DFT results

crystal & space group & case & functional & remark & result \\
\hline
V2CoNiSi2 & R-3m & - & DFT-PBEsol & - & density of states N(E) averaged over approximately E$_F$ ± 0.4 eV 0.915 states/eV per atom; spin polarisation of the electronic states near the Fermi level 14.69 %; maximum site-projected spin moment 0.410 Bohr magnetons \\
Pd5AgSn3 & P63/mcm & - & r2SCAN+rVV10 & - & density of states N(E) averaged over approximately E$_F$ ± 0.4 eV 0.319 states/eV per atom \\
AlGa$_2$PAs$_2$ & C2/m & - & DFT-PBEsol & - & density of states N(E) averaged over approximately E$_F$ ± 0.4 eV 0.448 states/eV per atom; polycrystalline shear modulus in the Voigt-Reuss-Hill approximation 27.94 GPa; polycrystalline Young's modulus (Hill) 75.76 GPa; E$_{mix}$ (ref. Al$_3$PAs$_2$ and Ga$_3$PAs$_2$, both Immm) 10.76 meV atom⁻¹; Voigt-Reuss-Hill Poisson ratio ν$_{VRH}$ 0.356; polycrystalline longitudinal elastic wave velocity v$_l$ 4.808 km/s \\
CoPt$_9$Cu$_2$ & P4/mmm & - & DFT (r2SCAN) & - & density of states N(E) averaged over approximately E$_F$ ± 0.4 eV 0.821 states/eV per atom; spin polarisation of the electronic states near the Fermi level -8.74 %; maximum site-projected spin moment 2.309 Bohr magnetons \\
Pd$_4$Ag$_2$Cu$_3$ & C2/m & - & rev-vdW-DF2 & - & density of states N(E) averaged over approximately E$_F$ ± 0.4 eV 0.541 states/eV per atom \\
GdIr2 & Fd-3m & - & r2SCAN+SOC & - & density of states N(E) averaged over approximately E$_F$ ± 0.4 eV 0.720 states/eV per atom; maximum site-projected spin moment 6.809 Bohr magnetons; magnitude of the largest atomic orbital magnetic moment 0.052 Bohr magnetons \\
MgHf$_2$Pd$_9$ & P4/mmm & neutral Mg-on-Hf antisite, 24 atoms/cell & DFT-PBEsol & - & density of states N(E) averaged over approximately E$_F$ ± 0.4 eV 0.699 states/eV per atom \\
Hf$_6$N$_5$ & C2/m & neutral native Hf interstitial, 33 atoms/cell & DFT-PBEsol & - & density of states N(E) averaged over approximately E$_F$ ± 0.4 eV 0.364 states/eV per atom \\
TaW$_3$S$_5$Se$_3$ & Cm & - & HSE06+D3(BJ) & - & density of states N(E) averaged over approximately E$_F$ ± 0.4 eV 0.191 states/eV per atom \\
Pd3AgCu2 & P4/mmm & neutral Cu vacancy, 24-atom cell & DFT (r2SCAN) & doubtful & density of states N(E) averaged over approximately E$_F$ ± 0.4 eV 1.130 states/eV per atom \\
Sr$_2$FeAlO$_6$ & P4/mmm & - & MS0 & doubtful & density of states N(E) averaged over approximately E$_F$ ± 0.4 eV 0.266 states/eV per atom; spin polarisation of the electronic states near the Fermi level -42.25 % \\
Hf$_2$Zr$_2$TaNb$_3$Sn$_4$ & C2 & - & r2SCAN+D3(BJ)-ATM & - & density of states N(E) averaged over approximately E$_F$ ± 0.4 eV 0.532 states/eV per atom \\
ZrPt2Si2 & P4/nmm & - & optB88-vdW & - & density of states N(E) averaged over approximately E$_F$ ± 0.4 eV 0.429 states/eV per atom \\
SrCaGaSi & Amm2 & - & r2SCAN+SOC & - & density of states N(E) averaged over approximately E$_F$ ± 0.4 eV 0.355 states/eV per atom \\
AgAl & P3m1 & Au on the Ag site (site 3 of 3), doped with 16.7% gold & rev-vdW-DF2 & - & density of states N(E) averaged over approximately E$_F$ ± 0.4 eV 0.338 states/eV per atom \\
Ru$_6$CoAg & P4/mmm & Cd on the Ag site, 1 in every 4 substituted & hybrid DFT (HSE06) & - & density of states N(E) averaged over approximately E$_F$ ± 0.4 eV 0.856 states/eV per atom \\
Hf$_3$ZrCo$_4$ & R$\bar{3}$m & neutral Co-on-Zr antisite, 32 atoms/cell & DFT-PBEsol & doubtful: the cell isn't fully relaxed & density of states N(E) averaged over approximately E$_F$ ± 0.4 eV 0.877 states/eV per atom; spin polarisation of the electronic states near the Fermi level 3.57 %; total magnetic moment per cell 6.616 Bohr magnetons; maximum site-projected spin moment 0.830 Bohr magnetons \\
ScS(11$\bar{2}$0) surface & P6$_3$/mmc & film 5.4 angstroms in thickness & DFT (LDA) & - & density of states N(E) averaged over approximately E$_F$ ± 0.4 eV 0.632 states/eV per atom \\
La$_4$Ni$_3$Bi$_8$ & P$\bar{4}$m2 & Pb on the Bi site (site 2 of 4), 1 in every 16 substituted & DFT (LDA) & - & density of states N(E) averaged over approximately E$_F$ ± 0.4 eV 0.685 states/eV per atom \\
Pd12AuIn3 & P4/mmm & neutral In vacancy (site 1 of 2), 32-atom cell & DFT (r2SCAN) & - & density of states N(E) averaged over approximately E$_F$ ± 0.4 eV 0.855 states/eV per atom \\
Ba4SrCa2 & R-3m & Ta substituting for Ca, 12.5% Ta & DFT-PBEsol & - & density of states N(E) averaged over approximately E$_F$ ± 0.4 eV 1.446 states/eV per atom \\
Mg$_4$Pt$_2$Ag & R$\bar{3}$m & neutral Ag vacancy, 28 atoms/cell & TM & - & density of states N(E) averaged over approximately E$_F$ ± 0.4 eV 0.338 states/eV per atom \\
Pd$_9$GaSn$_2$ & I4mm & neutral Pd vacancy (site 4 of 6), 24 atoms/cell & DFT (r2SCAN) & - & density of states N(E) averaged over approximately E$_F$ ± 0.4 eV 0.374 states/eV per atom \\
NiAs-type IrSn & P63/mmc & Sb substituting for Ir, 16.7% Sb & hybrid DFT (HSE06) & - & density of states N(E) averaged over approximately E$_F$ ± 0.4 eV 0.371 states/eV per atom \\
TaRhP & Pnma & - & DFT-PBEsol & - & density of states N(E) averaged over approximately E$_F$ ± 0.4 eV 0.588 states/eV per atom \\
Mo$_4$Co$_3$ & Cmmm & neutral Co-on-Mo antisite (14-fold site), 28 atoms/cell & r2SCAN+rVV10 & - & density of states N(E) averaged over approximately E$_F$ ± 0.4 eV 1.004 states/eV per atom; spin polarisation of the electronic states near the Fermi level -16.66 %; total magnetic moment per cell 21.36 Bohr magnetons; maximum site-projected spin moment 1.761 Bohr magnetons \\
Hf$_2$ZrC$_2$N & Cm & - & MS-B86bl & - & density of states N(E) averaged over approximately E$_F$ ± 0.4 eV 0.166 states/eV per atom \\
Ru$_4$NiAl$_5$ & P4/mmm & Fe on the Ni site, 1 in every 4 substituted & DFT-PBEsol & - & density of states N(E) averaged over approximately E$_F$ ± 0.4 eV 0.674 states/eV per atom; spin polarisation of the electronic states near the Fermi level -3.14 %; maximum site-projected spin moment 1.004 Bohr magnetons \\
Zn$_2$In$_2$GaGe & P1 & - & SOGGA11 & - & density of states N(E) averaged over approximately E$_F$ ± 0.4 eV 0.375 states/eV per atom \\
LaPdAgSn$_2$ & P4/nmm & neutral H in an interstitial position, 30 atoms/cell & MGGAC & - & density of states N(E) averaged over approximately E$_F$ ± 0.4 eV 0.382 states/eV per atom \\
Y$_5$Ir$_4$In & P4/mmm & neutral Y vacancy (4-fold site), 40 atoms/cell & DFT-PBEsol & - & density of states N(E) averaged over approximately E$_F$ ± 0.4 eV 0.505 states/eV per atom \\
PtIn$_2$ & Fm$\bar{3}$m & - & AM05+SOC & - & density of states N(E) averaged over approximately E$_F$ ± 0.4 eV 0.395 states/eV per atom \\